Calculated properties

When EuTiTaO6 (P312, no. 149) is calculated with PBEsol with Hubbard-I f levels, the calculated gap in the Hubbard-I limit, where it is zero or a 4f level sets it is 3.2 eV.
We ran PBEsol with Hubbard-I f levels on Th3U2Pd2Pt13 (P4/mmm) and found that its calculated gap in the Hubbard-I limit, where it is zero or a 4f level sets it is 0.0 eV.
When SmAl2Ge2 (P-3m1, no. 164) is calculated with PBEsol with Hubbard-I f levels, the calculated gap in the Hubbard-I limit, where it is zero or a 4f level sets it is 0.0 eV.
When Ba2EuO3 (R-3m, no. 166) is calculated with PBEsol with Hubbard-I f levels, the calculated gap in the Hubbard-I limit, where it is zero or a 4f level sets it is 1.0 eV.
We ran PBEsol with Hubbard-I f levels on YbFe4Al8 (I4/mmm) and found that its calculated gap in the Hubbard-I limit, where it is zero or a 4f level sets it is 0.0 eV.